{"formula": "Cs2BiClF4", "sg": "P4/mmm", "xc": "r²SCAN", "theoretical density [g/cm³]": 5.37, "signed distance to the hull of all other phases (positive above) [meV per atom]": 28, "atomization energy per atom [eV/atom]": 3.67}
{"formula": "BaFe₂O₄", "sg": "P6₃22, No. 182", "xc": "r²SCAN+U", "theoretical density [g/cm³]": 4.56, "signed distance to the hull of all other phases (positive above) [meV per atom]": 21, "lab value": "BaFe2O4 (hexagonal, P63/mmc): density 4.78 g/cm³ (298 K, X-ray)"}